According to DFT-PBEsol, ordered Cs0.5Rb0.5CdSb0.5As0.5 (Imm2, orthorhombic) has an aggregate compressional wave velocity VP of 2.550 km/s, a vt (polycrystal) of 1.465 km/s and a Debye temperature from elastic constants of 152.2 K. At the EAM (force field) level, NiAl12 (Im-3, cubic) shows an aggregate compressional wave velocity VP of 6.616 km/s, a vt (polycrystal) of 3.056 km/s and a Debye temperature from elastic constants of 393.8 K. According to DFT-PBEsol, RbKMgSnTe4 (I222, orthorhombic) has an aggregate compressional wave velocity VP of 2.636 km/s, a vt (polycrystal) of 1.510 km/s and a Debye temperature from elastic constants of 154.3 K. At the DFT-PBEsol level, Ni6SiGe (Fm-3m) shows an aggregate compressional wave velocity VP of 6.490 km/s, a vt (polycrystal) of 3.496 km/s and a Debye temperature from elastic constants of 527.9 K. According to CHGNet 0.3.0 (machine-learned potential), rocksalt potassium hydride has an aggregate compressional wave velocity VP of 5.139 km/s, a vt (polycrystal) of 2.549 km/s and a Debye temperature from elastic constants of 295.8 K. At the MACE-MPA-0 (machine-learned potential) level, Ni6BSn2 (Fm-3m, cubic) shows an aggregate compressional wave velocity VP of 5.019 km/s, a vt (polycrystal) of 2.424 km/s and a Debye temperature from elastic constants of 351.6 K. At the PET-OMat-S (machine-learned potential) level, CsCl-type YRh shows an aggregate compressional wave velocity VP of 4.572 km/s, a vt (polycrystal) of 2.352 km/s and a Debye temperature from elastic constants of 287.9 K. At the DFT-PBEsol level, Co6Ga5Ge (Cmmm, orthorhombic) shows an aggregate compressional wave velocity VP of 5.508 km/s, a vt (polycrystal) of 2.614 km/s and a Debye temperature from elastic constants of 387.8 K. According to DFT-PBEsol, AgZnPS2O2 (C2) has an aggregate compressional wave velocity VP of 4.033 km/s, a vt (polycrystal) of 2.013 km/s and a Debye temperature from elastic constants of 259.2 K. Measurements on CaO (Fm-3m) find a longitudinal speed of sound of 8.211 km/s (rock salt, 298 K, Hill average of single-crystal constants, pulse ultrasonics), a transverse speed of sound of 4.92 km/s (298 K) and a Debye temperature of 670 K (298 K, from elastic constants). According to SevenNet-0 (machine-learned potential), calcium oxide (CaO) has an aggregate compressional wave velocity VP of 7.711 km/s, a vt (polycrystal) of 4.570 km/s and a Debye temperature from elastic constants of 622.9 K. At the DFT-PBEsol level, Ti6MoCo5 (Immm, orthorhombic) shows an aggregate compressional wave velocity VP of 6.245 km/s, a vt (polycrystal) of 3.129 km/s and a Debye temperature from elastic constants of 443.6 K. According to DFT-PBEsol, NaNbRhIn (F-43m) has an aggregate compressional wave velocity VP of 5.005 km/s, a vt (polycrystal) of 2.595 km/s and a Debye temperature from elastic constants of 338.1 K. At the DFT (r2SCAN) level, Na2Li2NpO5 (Cm, monoclinic) shows an aggregate compressional wave velocity VP of 4.635 km/s, a vt (polycrystal) of 2.662 km/s and a Debye temperature from elastic constants of 389.4 K. At the DFT (r2SCAN) level, Co3NiCu3 (Imm2, orthorhombic) shows an aggregate compressional wave velocity VP of 5.647 km/s, a vt (polycrystal) of 2.903 km/s and a Debye temperature from elastic constants of 434.8 K. According to DFT (r2SCAN), Fe2CoAl (F-43m) (remark: doubtful) has an aggregate compressional wave velocity VP of 5.874 km/s, a vt (polycrystal) of 2.887 km/s and a Debye temperature from elastic constants of 425.7 K. According to hybrid DFT (HSE06), LiTaCoAl (F-43m) has an aggregate compressional wave velocity VP of 6.052 km/s, a vt (polycrystal) of 3.627 km/s and a Debye temperature from elastic constants of 512.0 K. According to DFT-PBEsol, In3AlGa3P2As5 (Cm, monoclinic) has an aggregate compressional wave velocity VP of 4.791 km/s, a vt (polycrystal) of 2.695 km/s, a Debye temperature from elastic constants of 308.8 K and a mh* (harmonic average over directions) of 0.089 m0. At the DFT-PBEsol level, ZnAlGaSiAs4 (I-4) shows an aggregate compressional wave velocity VP of 5.304 km/s, a vt (polycrystal) of 3.035 km/s and a Debye temperature from elastic constants of 357.8 K. At the SevenNet-0 (machine-learned potential) level, TaMn2Si (Fm-3m, cubic) shows an aggregate compressional wave velocity VP of 5.235 km/s, a vt (polycrystal) of 2.080 km/s and a Debye temperature from elastic constants of 301.3 K. At the DFT-PBEsol level, ZrRu2SiGe (I4mm) shows an aggregate compressional wave velocity VP of 5.888 km/s, a vt (polycrystal) of 2.928 km/s and a Debye temperature from elastic constants of 389.7 K. According to DFT-PBEsol, Ti2VO6 (Pnnm, orthorhombic) has an aggregate compressional wave velocity VP of 7.731 km/s, a vt (polycrystal) of 4.194 km/s and a Debye temperature from elastic constants of 634.1 K. At the hybrid DFT (HSE06) level, ordered CaPdAl2Si0.5Ge0.5 (Amm2, orthorhombic) shows an aggregate compressional wave velocity VP of 6.021 km/s, a vt (polycrystal) of 3.506 km/s and a Debye temperature from elastic constants of 435.7 K. Experimentally, Mg2GeO4 (Fd-3m) has a longitudinal speed of sound of 8.54 km/s (spinel, polycrystal) and a transverse speed of sound of 4.9 km/s (spinel, polycrystal). At the MACE-MPA-0 (machine-learned potential) level, magnesium orthogermanate (Mg2GeO4) (Fd-3m, cubic) shows an aggregate compressional wave velocity VP of 8.187 km/s, a vt (polycrystal) of 4.745 km/s and a Debye temperature from elastic constants of 716.0 K. At the DFT-PBEsol level, AlIn5P2As3Sb (Pm, monoclinic) shows an aggregate compressional wave velocity VP of 4.332 km/s, a vt (polycrystal) of 2.358 km/s and a Debye temperature from elastic constants of 260.3 K.